Simulation summary

thermal Rh ALD (Rh(C2H4)2(acac) + O3) on Rh(111), doses: 10 Pa for 2 s then 100 Pa for 10 s, with 5 s purges, acac: acetylacetonate
functional: a mean-field microkinetic model on optB88-vdW//rev-vdW-DF2 (worse than guessing on published processes)
remark: this model missed its lab check; depends on steps whose barriers are unknown; the model has no sink for the precursor's carbon, so any that stays limits growth; no growth of Rh, with solid RhO2 favoured; that may be false, as this functional puts deposition too far uphill; not yet steady
net growth per cycle (GPC) of Rh at 100 °C: 0.042 atoms/nm²